DFT results

- Ag2CuSn in Pmm2, +2% biaxial strain in the (010) plane: PET-OMAD-S (machine-learned potential) average volume per atom 17.0 Å³ per atom
- Nb2Ti3CN4 in No. 160, +2% axial strain in the [0001] direction: DFT-PBEsol average volume per atom 10.0 Å³ per atom